Calculations on the band of the antisymmetric deformation of CH3 bonded to C (2 modes per cell) at the reacting site after the step Si-H* + Si(nPr)(OMe)3 → Si-Si(nPr)(OMe)2* + MeOH on Si(100)-(2×1):H with one H bonded to each Si of every dimer (A_cell = 1.2 nm²) with DFT (PBEsol) (remark: not checked against measurements; the product may have lower forms; rough, from few k-points) yield an integrated IR absorption intensity per cell, summed over both in-plane polarisations of 12 km/mol.